Computed values

Task: estimate the DFT-r2SCAN result for Co1 Mn1 Ru1 Sn1 (Pmmm).
Answer: energy of formation -0.09 eV per atom

Task: estimate the DFT-HSE06 result for Al1 In3 N3 P1 (P3m1) (remark: doubtful: it includes the strain energy of another functional's geometry).
Answer: energy of formation -0.16 eV per atom